Calculated properties

| Crystal | Theory | Remark | Result |
|---|---|---|---|
| amorphous Si21Se52Te27 | r2SCAN+rVV10 | a learned potential made the glass | mean Born charge of Se -1.25 e; mean Born charge of Si 2.36 e; mean Born charge of Te 0.55 e |
| amorphous Zn75Si17Sn8 oxide | r2SCAN+rVV10 | a learned potential made the glass | mean Born charge of O -1.93 e; mean Born charge of Si 3.19 e; mean Born charge of Sn 3.73 e; mean Born charge of Zn 2.09 e |
| amorphous La71Ti15Y14 oxide | r2SCAN+rVV10 | a learned potential made the glass | mean Born charge of La 4.10 e; mean Born charge of O -2.58 e; mean Born charge of Ti 4.19 e; mean Born charge of Y 3.77 e |
| a-(SiO2)0.675(B2O3)0.238(Y2O3)0.086 | r2SCAN+rVV10 | a learned potential made the glass | mean Born charge of B 2.25 e; mean Born charge of O -1.66 e; mean Born charge of Si 3.23 e; mean Born charge of Y 3.50 e |
| amorphous Si66Mg26La8 oxide | r2SCAN+rVV10 | a learned potential made the glass | mean Born charge of La 3.82 e; mean Born charge of Mg 2.04 e; mean Born charge of O -1.72 e; mean Born charge of Si 3.15 e |
| amorphous Zr58Si23Ti19 oxide | r2SCAN+rVV10 | a learned potential made the glass | mean Born charge of O -2.35 e; mean Born charge of Si 3.70 e; mean Born charge of Ti 4.64 e; mean Born charge of Zr 5.11 e |
| a-Si0.67Al0.33O0.956N0.586 | r2SCAN+rVV10 | a learned potential made the glass | mean Born charge of Al 2.76 e; mean Born charge of N -2.18 e; mean Born charge of O -1.86 e; mean Born charge of Si 3.20 e |
| a-(HfO2)0.919(Y2O3)0.081 | r2SCAN+rVV10 | a learned potential made the glass | mean Born charge of Hf 4.96 e; mean Born charge of O -2.50 e; mean Born charge of Y 3.98 e |
| amorphous In85Si15 oxide | r2SCAN+rVV10 | a learned potential made the glass | mean Born charge of In 3.25 e; mean Born charge of O -2.06 e; mean Born charge of Si 3.25 e |
| amorphous Al60Ti40 oxide | r2SCAN+rVV10 | a learned potential made the glass | mean Born charge of Al 3.06 e; mean Born charge of O -2.16 e; mean Born charge of Ti 4.54 e |
| a-N38H30B17Si15 (1.950 g/cm3) | r2SCAN+rVV10 | a learned potential made the glass | mean Born charge of B 1.87 e; mean Born charge of H 0.03 e; mean Born charge of N -1.97 e; mean Born charge of Si 2.81 e |
| a-(SnO2)0.883(Al2O3)0.117 | r2SCAN+rVV10 | a learned potential made the glass | mean Born charge of Al 2.97 e; mean Born charge of O -2.03 e; mean Born charge of Sn 4.09 e |